Calculated properties

Crystal, Case, Method, Remark, Result
TaSe2 (tantalum selenide), free-standing 2D crystal, DFT (LDA), -, N(E) within ~0.2 eV of E_F 0.611 states/eV per atom
SnAsSe3, free-standing 2D crystal, DFT (LDA), -, N(E) within ~0.2 eV of E_F 0.532 states/eV per atom
Co2AsTe2, "sheet, two layers, parallel, Te over Te", HSE06+D3(BJ), -, N(E) within ~0.2 eV of E_F 0.160 states/eV per atom
InSb2Te4, "free-standing 2D crystal, bilayer, 0° twist, Te atop Te", optPBE-vdW, doubtful, N(E) within ~0.2 eV of E_F 0.571 states/eV per atom
Mn2Ga2Se5, "sheet, two layers, parallel, Se over a deeper Se", DFT-r2SCAN, -, N(E) within ~0.2 eV of E_F 0.056 states/eV per atom; largest atomic spin magnetic moment 4.526 Bohr magnetons
PbSnSe2 (lead tin selenide), "free-standing 2D crystal, two monolayers stacked with a 180° twist, lead above selenium", r²SCAN+rVV10, -, N(E) within ~0.2 eV of E_F 0.252 states/eV per atom; bilayer binding energy 0.287 J m-2
Ni2AsSe2, "sheet, two layers, turned 180°, Se over As", MVS, -, N(E) within ~0.2 eV of E_F 0.469 states/eV per atom
Ni3GaTe2 (nickel gallium telluride), "free-standing 2D crystal, two monolayers stacked with a 180° twist, tellurium above nickel", HISS, -, N(E) within ~0.2 eV of E_F 0.373 states/eV per atom
TaNbCSe2, free-standing 2D crystal, r²SCAN+rVV10, doubtful, N(E) within ~0.2 eV of E_F 0.226 states/eV per atom
Ni3GeTe2, free-standing 2D crystal, r²SCAN+D3(BJ), -, N(E) within ~0.2 eV of E_F 0.539 states/eV per atom
InSb2Se, "free-standing 2D crystal, bilayer, 0° twist, Sb atop Sb", DFT (LDA), -, N(E) within ~0.2 eV of E_F 0.352 states/eV per atom; bilayer binding energy 0.512 J m-2
PbZnSe2, "sheet, two layers, turned 180°, Se over Se", DFT (LDA), -, N(E) within ~0.2 eV of E_F 0.371 states/eV per atom
Mn2SSe2, "free-standing 2D crystal, 2L, θ = 180°, Se atop Se", HSE12s, -, N(E) within ~0.2 eV of E_F 0.238 states/eV per atom; spin polarisation in the vicinity of the Fermi level 100 %; largest atomic spin magnetic moment 4.353 Bohr magnetons
FeCl2 (iron chloride), free-standing 2D crystal, r²SCAN+rVV10, -, N(E) within ~0.2 eV of E_F 0.721 states/eV per atom; spin polarisation in the vicinity of the Fermi level -100 %; largest atomic spin magnetic moment 3.611 Bohr magnetons
HfBiTe, "sheet, two layers, parallel, Te over Hf", DFT (LDA), -, N(E) within ~0.2 eV of E_F 0.445 states/eV per atom; bilayer binding energy 0.298 J m-2
CoSe (cobalt selenide), "free-standing 2D crystal, bilayer, 0° twist, Se atop Se", DFT-r2SCAN, -, N(E) within ~0.2 eV of E_F 0.857 states/eV per atom